{"formula": "a-InGaZnO4 cooled at a rate of 270 × 10¹² K/s", "case": "O atom (neighbours Ga at 1.91 Å (which has 4 O), Zn at 1.97 Å (4 O), Zn at 2.05 Å (5 O), In at 2.63 Å (6 O); 1.75 Å from the defect) at an O vacancy (charge +2; the missing O was bonded to 1 In, 1 Ga and 1 Zn; nearest metals Ga at 1.7 Å, Zn at 2.4 Å, In at 2.9 Å, Zn at 3.1 Å and In at 3.6 Å)", "xc": "LAK with a full core hole on r2SCAN geometries", "remark": "such values missed their lab check; a learned potential made the glass; the structure isn't a minimum in HSE06", "shift of the onset of the O K-edge absorption (relative to the same atom without the defect) [eV]": -0.66, "shift of the centroid of the O K-edge absorption (relative to the same atom without the defect) [eV]": -0.49}